Task: estimate the DD-PBE0 on HSE06 geometries result for Mn on Ga's site next to a vacancy of N in wurtzite GaN in P63mc (charge 0, spin 5/2, about Cs symmetry, nucleus: Ga with 4 N at 1.92 to 1.97 Å, 3.25 Å from the atom with the most spin, mean of 2 alike) (remark: the isotropic part lacks core polarization).
Answer: isotropic ⁶⁹Ga hyperfine coupling a 8.44 MHz and axial ⁶⁹Ga hyperfine coupling b (A∥ = a + 2b) 0.69 MHz